r2SCAN meta-GGA predicts that Ga3AgCa3 (space group C2/m) has a B_0 of 47 GPa.
r2SCAN meta-GGA predicts that RhPdPt2 (space group P4/mmm) has a B_0 of 232 GPa.
r2SCAN meta-GGA gives Ti3GeO8 (space group C222) a B_0 of 200 GPa.
r²SCAN+rVV10 gives CuSn2TeS3 (space group R-3m) a B_0 of 49 GPa.
r2SCAN meta-GGA gives PdSrGe (space group P2_13) a B_0 of 68 GPa.
r2SCAN meta-GGA gives Pt9CoZr2 (space group P4/mmm) a B_0 of 239 GPa.
r2SCAN meta-GGA gives Ga3Zn2Ca3 (space group Cmcm) a B_0 of 51 GPa.
r2SCAN meta-GGA predicts that IrGe (space group Pnma) has a B_0 of 186 GPa.
r2SCAN meta-GGA predicts that RuTi2 (space group I4/mmm) has a B_0 of 175 GPa.
r2SCAN meta-GGA predicts that InVHf2 (space group P4/mmm) has a B_0 of 117 GPa.
r2SCAN meta-GGA predicts that Sr2NiRuGa6 (space group C2/m) has a B_0 of 80 GPa.
r2SCAN meta-GGA gives TaRhBaO6 (space group P312) a B_0 of 95 GPa.